Calculated properties

OFR2 run on orthorhombic Sn₂Al₂AgLiSe₈ (Imm2) (remark: doubtful: it includes the strain energy of another functional's geometry) finished: energy relative to the composition-weighted average of AgAlSnSe₄ and LiAlSnSe₄ in their Imma forms = -0.328 meV atom⁻¹